DFT results

formula, space group, case, method, result
NbPt, "Pmma, #51", -, r2SCAN meta-GGA, "spin polarisation of the current, negative for the minority spin 0.0 %; lowest plasma frequency of any direction 3.82 eV; highest plasma frequency of any direction 5.63 eV; resistivity times mean free path 12.8 10⁻¹⁶ Ω m²; resistivity times mean free path, along the best axis 8.5 10⁻¹⁶ Ω m²; resistivity times mean free path, along the worst axis 17.5 10⁻¹⁶ Ω m²"
CaSeO2, P1, -, "PBEsol, quasi-harmonic to first order", mean linear thermal expansion at 300 K by PBEsol 21.1 10⁻⁶/K; mean Grüneisen parameter at 300 K by PBEsol 0.95
Na4AuPb, "Fmmm, #69", -, r2SCAN meta-GGA, volume 26.1 Å³ per atom
Sr2CuO2Cl2, "I4/mmm, #139", -, rev-vdW-DF2, formation energy -2.30 eV per atom
NaLi3B4O8, "P1, #1", -, r2SCAN meta-GGA, magnetic moment 0.00 μB per atom
RbLi4Sb4, Immm, -, "r2SCAN+rVV10, from the optical spectrum", plasma energy of the free electrons 5.23 eV
KTl2BiCl6, "R-3, #148", -, "r2SCAN, of the electrons alone", birefringence 0.030; refractive index 1.820
Ca3(PO4)2, "R-3, #148", -, r2SCAN meta-GGA, computed least direct gap 6.35 eV
Ti3W2Zn, P-3m1, -, r2SCAN meta-GGA, magnetic moment 0.00 μB per atom
ThS2, Fm-3m, -, "PBEsol, fully quasi-harmonic", mean linear thermal expansion at 300 K in the full quasi-harmonic approximation by PBEsol 9.6 10⁻⁶/K
CaOs2Si2, I4/mmm, -, DFT (PBEsol), phonon-limited resistivity at 300 K 20.6 μΩ cm
LiGeBr3, "R3c, #161", carriers: both, "a calculation of masses (PBEsol's bands fitted to HSE06's, with spin-orbit coupling)", "electron mass in HSE06, in the lightest direction 0.82 mₑ; electron mass in HSE06, in the heaviest direction 1.24 mₑ; density-of-states mass of the electrons in HSE06 4.31 mₑ; assured density-of-states mass of the electrons in HSE06 1.87 mₑ; complexity factor of the electrons in HSE06 8.2; assured complexity factor of the electrons in HSE06 1.2"